DFT results

1. lithium barium vanadium oxide (LiBaVO₄) (I4̄, tetragonal): r2SCAN+rVV10 mass density 4.04 g/cc, ΔE vs. competing phases 51 meV per atom, cohesion energy 5.79 eV/atom
2. Sr-Ca-Cu compound SrCaCu (P2₁/m, monoclinic): r2SCAN meta-GGA mass density 3.13 g/cc, cohesion energy 2.53 eV/atom, N(E_F) 0.65 per eV per atom
3. PdSnF6 (R-3): r2SCAN meta-GGA mass density 5.00 g/cc, ΔE vs. competing phases -59 meV per atom, cohesion energy 3.81 eV/atom
4. MnCr₂Te₂Se₂ (R3m, rhombohedral): r2SCAN meta-GGA mass density 5.57 g/cc, ΔE vs. competing phases 20 meV per atom, cohesion energy 3.51 eV/atom
5. strontium palladium oxide (SrPdO₂) (Cmcm, orthorhombic): r2SCAN meta-GGA mass density 6.18 g/cc, ΔE vs. competing phases 106 meV per atom, cohesion energy 4.68 eV/atom
6. Lu-Mg compound LuMg₃ (P3m1, trigonal): r2SCAN meta-GGA mass density 4.23 g/cc, ΔE vs. competing phases 11 meV per atom, cohesion energy 2.39 eV/atom, N(E_F) 0.59 per eV per atom
7. sodium lithium fluoride (NaLi₄F₅) (I4/mmm, tetragonal): r2SCAN meta-GGA mass density 2.69 g/cc, ΔE vs. competing phases 48 meV per atom, cohesion energy 4.26 eV/atom
8. Mn-Rh-Ir compound Mn₂RhIr (I4/mmm, tetragonal): GGA-PBE mass density 12.60 g/cc, ΔE vs. competing phases -2 meV per atom, cohesion energy 5.51 eV/atom, N(E_F) 0.51 per eV per atom
9. sodium ruthenium tungsten oxide (NaRuWO₆) (R3, rhombohedral): r2SCAN+rVV10 mass density 6.30 g/cc, ΔE vs. competing phases 52 meV per atom, cohesion energy 5.50 eV/atom, N(E_F) 0.12 per eV per atom
10. sodium cobalt oxide (Na₄Co₃O₈) (P1, triclinic): r2SCAN meta-GGA mass density 3.13 g/cc, ΔE vs. competing phases 138 meV per atom, cohesion energy 4.05 eV/atom
11. cesium cobalt manganese chloride (Cs₂CoMnCl₆) (P3̄m1, trigonal): r2SCAN+U+rVV10 mass density 3.63 g/cc, ΔE vs. competing phases -4 meV per atom
12. Ce-Au-Cd compound CeAu₂Cd (Fm3̄m, cubic): r2SCAN meta-GGA mass density 11.93 g/cc, ΔE vs. competing phases -11 meV per atom, cohesion energy 3.63 eV/atom, N(E_F) 0.86 per eV per atom
13. U-Pd-Ga compound U₃Pd₂Ga₉ (Immm, orthorhombic): r2SCAN meta-GGA mass density 9.88 g/cc, ΔE vs. competing phases 53 meV per atom, cohesion energy 4.04 eV/atom, N(E_F) 0.36 per eV per atom
14. ThCr2Si2-type YIr₂Si₂: r2SCAN meta-GGA mass density 10.73 g/cc, cohesion energy 6.72 eV/atom, N(E_F) 0.35 per eV per atom
15. strontium nickel niobate (P3̄m1, trigonal): r2SCAN+U mass density 5.64 g/cc, ΔE vs. competing phases -26 meV per atom
16. lithium orthoantimonate (C2/c, monoclinic): r2SCAN meta-GGA mass density 4.50 g/cc, ΔE vs. competing phases 19 meV per atom, cohesion energy 4.33 eV/atom
17. lanthanum zirconium sulfide (La₂ZrS₅) (C2/c, monoclinic): r2SCAN meta-GGA mass density 4.58 g/cc, ΔE vs. competing phases 53 meV per atom, cohesion energy 5.78 eV/atom [experiment: La2ZrS5 (Pnma): density 5.05 g/cm³]
18. aluminum molybdenum oxide (Al₂MoO₆) (P4₂/mnm, tetragonal): r2SCAN meta-GGA mass density 4.73 g/cc, ΔE vs. competing phases 60 meV per atom, cohesion energy 6.03 eV/atom
19. cubic cesium tin chloride (Pm3̄m, cubic): r2SCAN+rVV10 mass density 3.53 g/cc, ΔE vs. competing phases 27 meV per atom, cohesion energy 3.33 eV/atom [experiment: CsSnCl3 (monoclinic, P21/c): density 3.45 g/cm³ (single crystal, directly measured density)]
20. lithium manganese tungsten chloride (LiMnWCl₆) (R3, rhombohedral): r2SCAN+U mass density 3.59 g/cc
21. silver barium gallium oxide (AgBa₂GaO₄) (P4/mmm, tetragonal): r2SCAN+rVV10 mass density 6.62 g/cc, ΔE vs. competing phases 58 meV per atom, cohesion energy 4.96 eV/atom
22. Ba2AuN (R-3m): r2SCAN+rVV10 mass density 7.32 g/cc, ΔE vs. competing phases 30 meV per atom, cohesion energy 3.96 eV/atom
23. uranium nickel phosphide (U₂NiP) (Pnma, orthorhombic): r2SCAN meta-GGA mass density 12.06 g/cc, ΔE vs. competing phases 236 meV per atom, cohesion energy 5.33 eV/atom, N(E_F) 1.38 per eV per atom
24. LiFeSiO₄ (Imma, orthorhombic): r2SCAN meta-GGA mass density 4.03 g/cc, ΔE vs. competing phases 89 meV per atom, cohesion energy 5.52 eV/atom